polar orthorhombic (Pca21) Hf0.5Zr0.5O2 with Ba on 3.12% of the cation sites and compensating vacancies on 1.56% of the O sites, (111) film at +1% biaxial strain, one quasi-random Zr16Hf15BaO63 cell, uniform polarization reversal with oxygen crossing the cation planes, through Pbcm by GGA-PBEsol (remark: the same calculation in r2SCAN+rVV10 missed its lab check; real films switch at far lower fields) => intrinsic E_c from the steepest slope of the path (forward) 17.6 MV/cm, backward-switching intrinsic E_c, from the steepest gradient of the energy–polarization path 16.3 MV/cm
bulk AlP (F-43m) in which C substitutes for 6.25% of the P (N_C = 1.5×10²¹ cm⁻³), neutral dopants in a periodic supercell, undoped r2SCAN lattice parameters, without SOC by r²SCAN (remark: not checked against measurements) => zone-folding-corrected Fermi velocity ratio v_F(doped)/v_F(undoped band) 0.98, Bloch spectral weight of the unfolded band at the Fermi level E_F 96 %, C band character at E_F 3.1 %, site-projected band weight at the Fermi surface (replaced atom, before doping) 5.2 %
pristine tungsten (110) substrate, C atom (bonded to H and 2 C, and to W of the surface; one of 4 alike) of intact adsorbed MgCp2, areal coverage of 0.88 per square nanometer by PBEsol ΔSCF on r²SCAN+rVV10 geometries (remark: not checked against measurements; partly dissociated, with a bond stretched by over 18%) => core-level C 1s binding-energy shift (relative to C bonded to H, 2 C and Mg in gaseous MgCp2, after adding the adsorbate-free surface's work function) -1.23 eV
interstitial P in the subsurface of Si-terminated IrSi(011), with b < a < c, P loading of 1.3 atoms/nm², energetically preferred site down to 2.15 Å beneath the surface by RPBE on rescaled rev-vdW-DF2 geometries (remark: the same calculation in rev-vdW-DF2 missed its lab check on pure metals; a host atom moved far off its site; metastable, as a structure with a displaced host atom lies over 1 eV lower) => formation energy of absorbed P from gas-phase PH₃ with 3/2 H₂(g) as by-product (negative means exothermic) 1.64 eV, energy relative to the P adatom 2.11 eV
beta-gallium oxide [C2/m, no. 12], K-for-Ga substitution (K_Ga), 6-coordinate Ga site, mean Ga–O bond length 2.00 Å, spin-only moments 0 μB (charge 0) and 1 μB (charge -1) by DD-r²SCAN (remark: a lower electronic state was found; one charge is never the lowest (negative U); one vibration describes it poorly; from an extrapolated curve; such values missed their lab check) => Huang–Rhys factor for lattice relaxation after the charge-state change 0 → -1, evaluated in charge state -1 130
diamond (carbon), In substitutional (In_C), charge 0, spin 1/2, about C3v symmetry, nucleus: C with 4 C at 1.52 to 1.55 Å, 2.27 Å from the atom with the most spin, mean of 3 alike by HSE => smallest-magnitude principal component of the carbon-13 HFC tensor 23.6 MHz, ¹³C hyperfine principal value A_2 (intermediate in magnitude) 23.9 MHz, principal ¹³C hyperfine coupling constant of largest magnitude 41.2 MHz, part of the ¹³C hyperfine constant a_iso due to core-electron spin polarization -5.58 MHz
Sb on Ru's site in amorphous Ru80P20, mean over sites by PBEsol on r²SCAN geometries (remark: the same calculation in r2SCAN missed its lab check; a learned potential made the glass; some hops end in hardly any well; sites were chosen for an easy hop of the host's atom) => activation energy of the vacancy hop relative to that of Ru itself (difference in barriers minus vacancy binding) -1.02 eV
a single Fe adatom at a B step (with a triangular microfacet) of Ti(0001) by GGA-PBEsol (remark: the same calculation in r2SCAN+rVV10 missed its lab check on metal adatoms; the adatom is metastable, as it's lower once it enters or rearranges the surface; functionals disagree on its spin) => adsorption energy at the step foot, relative to the free atom (negative = bound) -5.948 eV
the aqueous cleavage of the Si-Si bond of Si(SiH3)F2-SiH3 (a cluster model of silicon) by OH⁻, 1 further explicit water, etchant at 1 mol/L, associative path by DLPNO-CCSD(T)/CBS//B3LYP-D4 plus ωB97M-V/SMD solvation (remark: this method missed its lab check; with so few waters the separated reactants lie too high, so the etchant seems too reactive) => Gibbs energy change ΔG for forming the prereaction complex from the separated reactants at 25 °C 29.5 kJ/mol, Gibbs free energy of the intermediate (adduct) relative to the separated reactants at 25 °C -78.6 kJ/mol, ΔG(TS2) vs. separated reactants (Si-Si breaks, H transfer, 25 °C) -42.0 kJ/mol, ΔG(separated reactants → product complex) at 25 °C -188.2 kJ/mol
CuAu [P4/mmm], cleavage on the (111) plane, L10 structure, cut between atomic planes 2.23 Å apart, with Cu and Au outermost on both sides by r²SCAN+rVV10 on r²SCAN geometries (remark: not checked against measurements) => work of cleavage into two relaxed (1×1) surfaces 2.86 J/m^2, unrelaxed work of separation (both surfaces combined) 2.90 J/m^2, maximum traction under rigid separation (estimated at the r2SCAN peak-traction opening) 18.3 GPa
InGaZnO₄ in the R3m structure with 2.78% Br occupancy of the O positions (dopant density 1.4×10²¹ cm⁻³), Ga and Zn separated into different layers, periodic neutral dopants, 1Ga+3Zn neighbor site, undoped r2SCAN lattice parameters, site sym. m, w/o SOC by r²SCAN (remark: not checked against measurements) => theoretical band gap E_g of the undoped host 1.749 eV
α-AlF3(01-12) at its sixfold site, reaction AlBr* + F* + HBr(g) → AlBr2* + HF(g) at a top Al atom (originally bonded to 6 F), 1.92 nm² cell by ωB97M-V//r²SCAN+rVV10 (remark: not checked against measurements; a state may be metastable) => ΔE of ligand uptake 0.86 eV